DFT results

amorphous In-Zn-O with In:Zn = 1:3, O atom (bonded to 2 In and 2 Zn; to 2 In and 1 Zn without the defect; 2.97 Å from the defect) at interstitial H (charge -1; as a hydroxyl; nearest metals Zn at 2.4 Å, Zn at 2.4 Å, In at 2.5 Å, In at 2.6 Å and Zn at 3.4 Å) by r2SCAN (remark: such values missed their lab check; a learned potential made the glass; it may ionize in a larger cell; metals trap two of the electrons, and in HSE06 such forms are almost never as stable as charge +1) -> ¹⁷O quadrupolar coupling constant C_Q 4.16 MHz, electric-field-gradient (EFG) asymmetry η 0.74
amorphous In-Zn-O with In:Zn = 1:5, O atom (bonded to 1 In and 4 Zn; 2.87 Å from the defect) at interstitial H (charge +1; as a hydroxyl; nearest metals Zn at 2.4 Å, Zn at 2.4 Å, Zn at 2.4 Å, Zn at 2.5 Å and Zn at 2.5 Å) by LAK on r2SCAN geometries (remark: such values missed their lab check; a learned potential made the glass) -> ¹⁷O quadrupolar coupling constant C_Q -2.05 MHz
InGaZnO$_4$ in the amorphous state, O atom (bonded to 1 In and 2 Ga; to 2 In and 2 Ga without the defect; 2.34 Å from the defect) at interstitial H (charge -1; as a hydroxyl; nearest metals Zn at 2.2 Å, Zn at 2.3 Å, Ga at 2.4 Å, In at 2.7 Å and In at 3.0 Å) by r2SCAN (remark: such values missed their lab check; a learned potential made the glass; it may ionize in a larger cell; metals trap two of the electrons, and in HSE06 such forms are almost never as stable as charge +1; includes a lasting rearrangement of the glass; the sign means little, as η is near 1) -> ¹⁷O quadrupolar coupling constant C_Q 4.06 MHz, electric-field-gradient (EFG) asymmetry η 0.91
amorphous In-Zn oxide (In:Zn = 1:1), O atom (bonded to 3 In and 1 Zn at 2.04 to 2.28 Å), defect-free, quenched sample 3 by r2SCAN (remark: such values missed their lab check; a learned potential made the glass) -> ¹⁷O quadrupolar coupling constant C_Q -1.94 MHz, electric-field-gradient (EFG) asymmetry η 0.37
a-InGaZnO (In:Ga:Zn = 5:1:6), O atom (bonded to 2 In and 2 Zn at 1.99 to 2.19 Å), defect-free quenched configuration #3 by LAK on r2SCAN geometries (remark: such values missed their lab check; a learned potential made the glass; the sign means little, as η is near 1) -> ¹⁷O quadrupolar coupling constant C_Q 3.04 MHz
amorphous In-Zn-O with In:Zn = 1:2, O atom (bonded to 3 In and 1 Zn; 3.58 Å from the defect) at interstitial H (charge -1; as a hydroxyl; nearest metals Zn at 2.3 Å, Zn at 2.6 Å, Zn at 2.6 Å, Zn at 2.6 Å and Zn at 2.7 Å) by HSE06 on r2SCAN geometries (remark: such values missed their lab check; a learned potential made the glass; it may ionize in a larger cell; metals trap two of the electrons, and in HSE06 such forms are almost never as stable as charge +1) -> ¹⁷O quadrupolar coupling constant C_Q 1.86 MHz
Ga$_2$O$_3$ in the amorphous state, O atom (bonded to 3 Ga; 2.90 Å from the defect) at an O vacancy holding one H (charge +1; as H on metal; the missing O was bonded to 3 Ga; nearest metals Ga at 1.7 Å, Ga at 1.9 Å, Ga at 2.1 Å, Ga at 3.3 Å and Ga at 3.4 Å) by LAK on r2SCAN geometries (remark: such values missed their lab check; a learned potential made the glass) -> ¹⁷O quadrupolar coupling constant C_Q 5.59 MHz
amorphous In-Ga-Zn oxide (In:Ga:Zn = 1:1:2), O atom (bonded to 1 Ga and 2 Zn; 3.40 Å from the defect) at an O vacancy (charge +2; the missing O was bonded to 2 In and 2 Zn; nearest metals Zn at 2.0 Å, In at 2.4 Å, In at 2.4 Å, Zn at 3.0 Å and Ga at 3.4 Å) by HSE06 on r2SCAN geometries (remark: such values missed their lab check; a learned potential made the glass; includes a lasting rearrangement of the glass) -> ¹⁷O quadrupolar coupling constant C_Q -4.35 MHz
a-InGaZnO (In:Ga:Zn = 1:3:2), O atom (bonded to 2 In, 1 Ga and 1 Zn; 3.49 Å from the defect) at an O vacancy holding one H (charge +1; as H on metal; the missing O was bonded to 1 In, 1 Ga and 1 Zn; nearest metals Zn at 1.8 Å, In at 2.2 Å, Ga at 2.7 Å, Zn at 3.3 Å and Zn at 3.7 Å) by r2SCAN (remark: such values missed their lab check; a learned potential made the glass) -> ¹⁷O quadrupolar coupling constant C_Q -3.09 MHz, electric-field-gradient (EFG) asymmetry η 0.59
a-InGaZnO (In:Ga:Zn = 2:2:1), O atom (bonded to 2 In and 2 Zn; 3.04 Å from the defect) at interstitial H (charge +1; as a hydroxyl; nearest metals Zn at 2.4 Å, Zn at 2.6 Å, In at 2.7 Å, In at 2.7 Å and In at 2.8 Å) by LAK on r2SCAN geometries (remark: such values missed their lab check; a learned potential made the glass) -> ¹⁷O quadrupolar coupling constant C_Q 2.17 MHz
amorphous In-Ga-Zn oxide (In:Ga:Zn = 2:1:1), O atom (bonded to 2 In and 1 Ga; 2.90 Å from the defect) at an O vacancy holding one H (charge +1; as H on metal; the missing O was bonded to 1 In and 2 Ga; nearest metals In at 1.9 Å, Ga at 2.4 Å, Ga at 2.7 Å, Zn at 3.2 Å and Zn at 3.3 Å) by r2SCAN (remark: such values missed their lab check; a learned potential made the glass) -> ¹⁷O quadrupolar coupling constant C_Q -4.00 MHz, electric-field-gradient (EFG) asymmetry η 0.71
a-InGaZnO (In:Ga:Zn = 1:3:6), O atom (bonded to 2 Ga and 1 Zn; 3.03 Å from the defect) at an O vacancy (charge 0; the missing O was bonded to 2 Ga and 1 Zn; nearest metals Ga at 1.3 Å, Ga at 1.7 Å, Zn at 2.3 Å, Ga at 3.1 Å and Zn at 3.1 Å) by r2SCAN (remark: such values missed their lab check; a learned potential made the glass) -> ¹⁷O quadrupolar coupling constant C_Q 5.40 MHz, electric-field-gradient (EFG) asymmetry η 0.56
a-InGaZnO (In:Ga:Zn = 1:4:1), O atom (bonded to 2 In and 2 Ga; 2.35 Å from the defect) at interstitial H (charge -1; as a hydroxyl; nearest metals Ga at 2.4 Å, Ga at 2.4 Å, Ga at 2.5 Å, In at 2.7 Å and In at 2.9 Å) by HSE06 on r2SCAN geometries (remark: such values missed their lab check; a learned potential made the glass; metals trap two of the electrons, and in HSE06 such forms are almost never as stable as charge +1; includes a lasting rearrangement of the glass) -> ¹⁷O quadrupolar coupling constant C_Q 1.91 MHz
a-InGaZnO (In:Ga:Zn = 3:1:2), O atom (bonded to 1 In and 2 Zn; 3.89 Å from the defect) at interstitial H (charge -1; as a hydroxyl; nearest metals Zn at 2.5 Å, Ga at 2.6 Å, Zn at 2.6 Å, Zn at 2.6 Å and In at 2.7 Å) by HSE06 on r2SCAN geometries (remark: such values missed their lab check; a learned potential made the glass; it may ionize in a larger cell; metals trap two of the electrons, and in HSE06 such forms are almost never as stable as charge +1; includes a lasting rearrangement of the glass) -> ¹⁷O quadrupolar coupling constant C_Q 4.35 MHz
amorphous Ga-Zn-O with Ga:Zn = 2:1, O atom (bonded to 2 Ga and 1 Zn; 3.13 Å from the defect) at an O vacancy holding one H (charge +1; as H on metal; the missing O was bonded to 2 Ga and 1 Zn; nearest metals Ga at 1.8 Å, Zn at 2.2 Å, Ga at 2.8 Å, Ga at 3.1 Å and Ga at 3.3 Å) by LAK on r2SCAN geometries (remark: such values missed their lab check; a learned potential made the glass) -> ¹⁷O quadrupolar coupling constant C_Q 4.37 MHz
a-InGaZnO (In:Ga:Zn = 4:2:3), O atom (bonded to 3 In and 1 Ga; 3.17 Å from the defect) at an O vacancy holding one H (charge -1; as H on metal; the missing O was bonded to 2 In and 1 Ga; nearest metals In at 1.9 Å, In at 2.1 Å, Ga at 2.9 Å, In at 3.1 Å and Ga at 3.2 Å) by HSE06 on r2SCAN geometries (remark: such values missed their lab check; a learned potential made the glass; it may ionize in a larger cell; metals trap two of the electrons, and in HSE06 such forms are almost never as stable as charge +1; includes a lasting rearrangement of the glass; the sign means little, as η is near 1) -> ¹⁷O quadrupolar coupling constant C_Q -4.04 MHz
amorphous Ga-Zn-O with Ga:Zn = 1:5, O atom (bonded to 3 Zn; 3.26 Å from the defect) at an O vacancy holding one H (charge +1; as H on metal; the missing O was bonded to 4 Zn; nearest metals Zn at 1.7 Å, Zn at 2.1 Å, Zn at 2.7 Å, Zn at 2.7 Å and Ga at 3.2 Å) by LAK on r2SCAN geometries (remark: such values missed their lab check; a learned potential made the glass) -> ¹⁷O quadrupolar coupling constant C_Q 4.33 MHz
amorphous In-Zn-O with In:Zn = 2:1, O atom (of a hydroxyl; neighbours Zn at 2.06 Å (which has 4 O), In at 2.23 Å (6 O), In at 2.31 Å (6 O); H at 0.980 Å; 0.98 Å from the defect) at interstitial H (charge +1; as a hydroxyl; nearest metals In at 2.6 Å, Zn at 2.6 Å, In at 2.7 Å, In at 3.1 Å and In at 3.2 Å) by LAK on r2SCAN geometries (remark: such values missed their lab check; a learned potential made the glass; includes a lasting rearrangement of the glass) -> ¹⁷O quadrupolar coupling constant C_Q -5.85 MHz, electric-field-gradient (EFG) asymmetry η 0.12
amorphous In-Ga-Zn oxide (In:Ga:Zn = 4:1:1), O atom (bonded to 2 In and 2 Zn; 2.89 Å from the defect) at interstitial H (charge +1; as a hydroxyl; nearest metals Zn at 2.2 Å, Zn at 2.3 Å, In at 2.7 Å, In at 2.7 Å and In at 2.8 Å) by LAK on r2SCAN geometries (remark: such values missed their lab check; a learned potential made the glass; includes a lasting rearrangement of the glass) -> ¹⁷O quadrupolar coupling constant C_Q -2.64 MHz
amorphous In-Ga-O with In:Ga = 3:1, O atom (bonded to 1 In and 2 Ga; 4.00 Å from the defect) at interstitial H (charge -1; as H on metal; nearest metals In at 1.9 Å, In at 2.0 Å, In at 3.2 Å, In at 3.4 Å and In at 3.5 Å) by r2SCAN (remark: such values missed their lab check; a learned potential made the glass; usually not the lowest form at this charge) -> ¹⁷O quadrupolar coupling constant C_Q 5.84 MHz, electric-field-gradient (EFG) asymmetry η 0.41
a-InGaZnO (In:Ga:Zn = 2:1:3), O atom (bonded to 3 In and 1 Zn; 3.30 Å from the defect) at an O vacancy (charge 0; the missing O was bonded to 1 In and 2 Zn; nearest metals In at 1.2 Å, Zn at 2.3 Å, Zn at 2.4 Å, In at 3.0 Å and Zn at 3.1 Å) by LAK on r2SCAN geometries (remark: such values missed their lab check; a learned potential made the glass; includes a lasting rearrangement of the glass) -> ¹⁷O quadrupolar coupling constant C_Q 5.09 MHz
amorphous In-Ga-O with In:Ga = 1:1, O atom (bonded to 1 In and 2 Ga; 3.58 Å from the defect) at an O vacancy holding one H (charge -1; as H on metal; the missing O was bonded to 3 In; nearest metals In at 1.7 Å, In at 1.9 Å, In at 2.4 Å, Ga at 3.4 Å and In at 3.4 Å) by r2SCAN (remark: such values missed their lab check; a learned potential made the glass; metals trap two of the electrons, and in HSE06 such forms are almost never as stable as charge +1) -> ¹⁷O quadrupolar coupling constant C_Q -4.41 MHz, electric-field-gradient (EFG) asymmetry η 0.82
a-InGaZnO (In:Ga:Zn = 2:3:1), O atom (neighbours Ga at 1.91 Å (which has 4 O), Zn at 2.08 Å (4 O), In at 2.25 Å (5 O), In at 2.31 Å (5 O); 2.26 Å from the defect) at an O vacancy (charge +2; the missing O was bonded to 1 In and 2 Ga; nearest metals In at 2.2 Å, Ga at 2.2 Å, Ga at 2.3 Å, In at 3.4 Å and Zn at 3.4 Å) by HSE06 on r2SCAN geometries (remark: such values missed their lab check; a learned potential made the glass) -> ¹⁷O quadrupolar coupling constant C_Q -3.06 MHz, electric-field-gradient (EFG) asymmetry η 0.89
amorphous In-Ga-Zn oxide (In:Ga:Zn = 1:2:1), O atom (bonded to 2 In and 1 Ga; 3.99 Å from the defect) at an O vacancy (charge 0; the missing O was bonded to 1 In and 2 Ga; nearest metals In at 1.6 Å, Ga at 1.7 Å, Ga at 2.9 Å, In at 3.1 Å and Zn at 3.4 Å) by LAK on r2SCAN geometries (remark: such values missed their lab check; a learned potential made the glass; includes a lasting rearrangement of the glass; the sign means little, as η is near 1) -> ¹⁷O quadrupolar coupling constant C_Q 4.84 MHz